Computed values

At the HSE06 ΔSCF on r2SCAN+rVV10 geometries level, an O atom (in C5HCuF6O2; bonded to C and Cu; one of 2 alike) of the adsorbed product of the step O-H* + Cu(hfac)2 → O-Cu(hfac)* + Hhfac on hydroxylated α-cristobalite SiO2(101) (single silanols, 4.9 OH/nm²) (coverage 0.61 per nm²) (remark: its lab check passed, but had no case like this; the product may have lower forms) shows an O 1s BE (vs. E_vac of the adsorbate-free surface, one-point calibration to experiment) of 538.82 eV and an oxygen 1s core-electron binding energy shift (ΔCEBE) from the same level in the substrate of 0.87 eV. According to RPBE//r2SCAN+rVV10, the etch step (*N)2(*NH)SiF + HF(g) + HF(g) → (*N)2SiF2 + *NH2 + HF(g) (HF breaking the Si-N back bond (to *NH), with a second HF as the proton's relay) on amorphous Si3N4 surface terminated with 4.3 NH2 and 4.3 NH per nm² (at the Si that starts bonded to F at 1.61, N at 1.70, N at 1.78 and N at 1.82 Å, whose 1.70 Å bond breaks, 1.16 nm² cell) (remark: r2SCAN+rVV10 missed its lab check on barriers; a higher saddle may lie on the way; its edge-sharing tetrahedra may be unusually reactive; one patch of a glass that a learned potential made; one site of one small amorphous model; the path runs on past a lower adduct; the saddle covers only a later part of the step; the surface is metastable, as it has a lower form) has an ETS (relative to separated reactants) of 1.46 eV. At the ωB97X-D3(BJ) level, the gas-phase silylation reaction InF3 + SiH2Cl2 → In(SiHCl2)F2 + HF shows an activation entropy at 298 K and 1 bar relative to the separated reactants on the singlet surface of -148.9 J/(mol K) and a ΔZPVE from the separated reactants to the singlet TS of -5.3 kJ mol⁻¹. According to harmonic transition-state theory on RPBE//rev-vdW-DF2, the reaction CoCp(CO)2* → CoCp(CO)* + CO* on Co/Si-terminated CoSi(100) precovered with 5.1 CH3 per nm² (1.56 nm² cell) (remark: may be too fast, as any rise to the separated fragments isn't counted; the reactant is unbound in this method, so this means little) has a lg(k_fwd/s⁻¹) at 200 °C of 1.3, a lg(k_fwd/s⁻¹) at 300 °C of 3.4 and a lg(k_fwd/s⁻¹) at 400 °C of 4.9. According to ωB97M-V/C-PCM//B3LYP-D4, the aqueous cleavage of the Si-O bond of a SiF-O corner of the Si4O6 cage, with H on the other corners (cluster model of SiO2), by H3PO4 (3 further explicit waters, etchant at 1 mol/L, associative path) (remark: this method missed its lab check) has a Gibbs free energy at 25 °C of adduct intermediate Int1 referenced to the infinitely separated reactants of 16.1 kJ mol⁻¹. According to detailed balance with unit sticking on rev-vdW-DF2, adsorbed CH4 on the Al/Cu-terminated (001) facet of the η2 phase of CuAl (lattice parameters a > c > b) (remark: this method missed its lab check on binding energies) has a base-10 logarithm of the desorption rate constant in s⁻¹ at 200 °C of 11.1, a base-10 logarithm of the desorption rate constant in s⁻¹ at 300 °C of 11.2 and a base-10 logarithm of the desorption rate constant in s⁻¹ at 400 °C of 11.2. At the harmonic transition-state theory on RPBE//rev-vdW-DF2 level, Ir(hfac)(ads) + H(ads) → Ir(ads) + Hhfac(ads) on Ir(100) (Hhfac: hexafluoroacetylacetone (enol), hfac: hexafluoroacetylacetonate) (remark: only an estimate, as no saddle converged) shows a log10 of the forward reaction rate per site in s⁻¹ at unit coverages and 200 °C of 4.9, a log10 of the forward reaction rate per site in s⁻¹ at unit coverages and 300 °C of 6.5, a log10 of the forward reaction rate per site in s⁻¹ at unit coverages and 400 °C of 7.6 and a log10 of the backward rate constant in site⁻¹ s⁻¹ at 300 °C and unit coverages of 6.4. According to PBEsol on HSE06 geometries, a vacancy–Si defect pair (Va_Ga–Si_Ga) in zincblende gallium(III) arsenide (F-43m) (charge 0, spin 1, about C1 symmetry, nucleus: Ga with 4 As at 2.45 to 2.52 Å, 5.95 Å from the atom with the most spin) (remark: the ground state is unsure) has a net spin within the atom's Voronoi cell of 0.019 electrons. At the HSE06 level, a substitutional vanadium impurity at the Si site neighboring antisite C on the Si sublattice in 4H-silicon carbide (4H polytype, charge 0, spin 1/2, on the quasi-cubic site of Si and the quasi-cubic site of Si, about C1 symmetry, nucleus: Si with 4 C at 1.87 to 1.89 Å, 3.15 Å from the atom with the most spin) shows a net spin within the atom's Voronoi cell of 0.008 electrons, a PAW-sphere s spin population of the atom of 0.003 electrons, a p-orbital spin population in the atom's PAW sphere of 0.005 electrons and a d-orbital spin population in the atom's PAW sphere of -0.001 electrons. At the r²SCAN level, a Zn atom (neighbours O at 1.85, 1.92 and 1.94 Å; nearest metal Ga at 2.90 Å; 2.46 Å from the defect) at an O vacancy (charge +2; the missing O was bonded to 3 In and 1 Zn; nearest metals In at 2.3 Å, In at 2.3 Å, Zn at 2.5 Å, In at 2.5 Å and Ga at 3.4 Å) in amorphous In-Ga-Zn-O (In:Ga:Zn = 3:2:1) (remark: not checked against measurements; a learned potential made the glass; includes a lasting rearrangement of the glass; without the cell's charged background, about 0.2 eV higher per unit of positive charge; with the core hole its sign may differ) shows a Zn 1s binding energy shift in the initial-state approximation, relative to the Zn mean in the pristine film of 0.68 eV and a change in the atom's initial-state Zn 1s binding energy on introducing the defect of 0.53 eV. At the HSE06 level, a Zn–Hf defect pair (Zn_Ga–Hf_Ga) in beta-gallium(III) oxide (C2/m) (in its lowest form at each charge) (remark: not checked against measurements) shows a V_rel (q = +1, EF = VBM) of 11.9 Å^3 and a relaxation volume in charge state +1 with the Fermi level at the conduction band minimum of 19.3 Å^3. According to ωB97X-D3(BJ), the product complex of the gas-phase protolysis Mo(N(CH3)2)4 + (CH3)2NNH2 → Mo(CH3N(CH3)NH)(N(CH3)2)3 + HN(CH3)2 (singlet) has a hydrogen–nitrogen distance for the bond that the reaction forms of 1.02 Å and a bond order (Mayer) of the H–N bond formed on going from reactants to products of 0.91. According to DD-PBE0, amorphous gallium zinc oxide (1:5 Ga:Zn) with one O replaced by F (at an O site originally bonded to Ga at 1.82 Å, Zn at 1.94 Å, Zn at 2.07 Å, Zn at 2.11 Å) (remark: a learned potential made the glass; not checked against measurements; one site in one model) has a Fermi level, counted upwards from the conduction band minimum, at which the ion takes two electrons and parts into a neutral O vacancy and a distant ion (charge +1) of -0.11 eV. According to LAK on r2SCAN geometries, an In atom (with a share of the trapped electrons; neighbours O at 2.20, 2.22, 2.30, 2.41 and 2.42 Å; nearest metal In at 2.84 Å; 1.85 Å from the defect) at an O vacancy with one H 2.1 Å away (charge -1; as H on metal; the missing O was bonded to 3 In; the metals nearest to the vacant site are In at 1.6 Å, In at 1.8 Å, In at 2.1 Å, In at 3.6 Å and In at 3.8 Å) in In2O3 with an amorphous structure (remark: such values missed their lab check, which had only other elements; a learned potential made the glass; it may ionize in a larger cell; metals trap two of the electrons, and in HSE06 such forms are almost never as stable as charge +1) has a ¹¹⁵In C_Q of -312 MHz and an EFG asymmetry parameter η of 0.37. According to HISS, interstitial H near the interface of amorphous Al2O3 on monolayer WSe2 (4.8 Å into the amorphous Al2O3 from interface 1, bonded to 1 O at charge +1, bonded to 2 Al at charge -1) (remark: one site in one model; includes a wider rearrangement of the stack; its depth differs with its charge; the same calculation in HSE06 missed its lab check) has a (+1/-1) charge transition level above the VBM of monolayer WSe2 of 1.70 eV. According to B3LYP-D4/C-PCM with no outer waters, [Ce(SO4)(OH)(H2O)7]+ (solvent: water) (tricapped trigonal prismatic, singlet, ligand bound by 1 sulfuryl O; ligand, in any protonation state: sulfate) has a maximum harmonic vibrational wavenumber of 3839 1/cm.